Calculated properties

crystal	space group	case	method	remark	hole effective mass (harmonic mean over directions) [m0]
monoclinic C₄H₆N₂Se₃	P2₁/c	-	rVV10	doubtful	3.289
orthorhombic sulfur dioxide (SO₂)	Aea2	-	EV93	-	2.368
trigonal BaSrAl₄O₈	P3̄1m	-	r2SCAN	-	2.356
C6H4N2Se	P21/c	at 6 GPa	r²SCAN+rVV10	-	2.813